Calculated properties

When the reaction OH* + OctSH → C8H17S* + H2O (OctSH = 1-octanethiol) on amorphous SiO2 film surface with an areal OH density of 4.1/nm² (2.90 nm² surface unit cell) is calculated with r²SCAN+rVV10 (remark: not checked against measurements; one patch of a glass that a learned potential made; the slab has a lower form), the reaction energy to the adsorbed products, relative to the separated reactants is -0.62 eV, the net reaction energy with reactants and products at infinite separation is -0.05 eV and the desorption energy of the gaseous by-product is 0.56 eV.
We ran transition-state theory on rev-vdW-DF2//r²SCAN+rVV10 on the reaction Ti(NMe2)4 → C8H23N4Ti* + H* (by C-H scission; Ti(NMe2)4 = tetrakis(dimethylamido)titanium) at a full inhibitor layer of butanethiol (bound by BuSH → C4H9S* + ½ H2; 5.7 per nm²), less one molecule per cell, on bare ruthenium(0001) (cell footprint 1.57 nm², gas pressure set to 10 Pa) (remark: not checked against measurements; an unconfirmed saddle; with estimated vibrations) and found that its Arrhenius activation energy of the surface reaction starting from the adsorbed state at 250 °C is 2.24 eV, its log10 of the first-order rate constant for reaction of the adsorbed species, in s⁻¹, at 250 °C is -13.5 and its log10 of the reaction probability at 250 °C is -28.0.
We ran B2GP-PLYP-D3(BJ)//ωB97X-D3(BJ) on gaseous MgCl(OSiMe3) (name: chloro(trimethylsiloxo)magnesium) (remark: not checked against measurements) and found that its vertical IP is 9.82 eV, its adiabatic ionization potential is 8.93 eV, its vertical EA is 0.32 eV, its adiabatic electron affinity is 0.87 eV and its vertical detachment energy of the anion is 1.80 eV.
We ran r²SCAN-D4//ωB97X-D3(BJ) on the gas-phase electron-impact dissociative ionization InI2 + e⁻ → I⁺ + InI + 2e⁻ (remark: not checked against measurements) and found that its thermodynamic threshold energy at 0 K is 11.57 eV.
We ran rev-vdW-DF2 on the transition state for diffusion of C into the Ta(110) surface (1.6 C atoms/nm², between its most stable site up to 2.15 Å deep and that 2.15 to 4.3 Å deep) and found that its smaller of the two carbon normal-mode frequencies transverse to the reaction path with the host immobilized is 650 cm-1 and its higher frequency of the two C modes orthogonal to the reaction coordinate in a rigid host is 676 cm-1.
We ran r²SCAN-D4//ωB97X-D3(BJ) on the gas-phase dissociative electron attachment e⁻ + TiF4(NCMe) → TiF4⁻ + MeCN (NCMe: acetonitrile) (remark: not checked against measurements) and found that its thermodynamic threshold energy at 0 K is -0.62 eV.
We ran r2SCAN on Al2O3/GaN(0001) interface with a nearby nitrogen vacancy (6.1 Å into the GaN from interface 2, the N face, (000-1), of GaN against Al2O3, at a site bonded to 4 Ga, Fermi level at the VBM of GaN, against N2 molecules) (remark: one site in one model; not checked against measurements) and found that its E_form(q = +2) is 1.85 eV, its E_form(q = +1) is 1.81 eV, its E_form(q = 0) is 4.19 eV and its E_form(q = -1) is 6.73 eV.
When polar o-ZrO2 co-doped on the cation sublattice with La (3.12%) and Ta (3.12%) (stress-free, one SQS (Zr30LaTaO64), homogeneous switching, polar layers become spacers and spacers become polar) is calculated with r²SCAN+rVV10 (remark: this method missed its lab check; the saddle didn't fully converge; another path to the same state is lower; real films switch at far lower fields), the forward-switching intrinsic Ec, from the steepest gradient of the energy–polarization path is 13.5 MV/cm and the backward-switching intrinsic Ec, from the steepest gradient of the energy–polarization path is 13.6 MV/cm.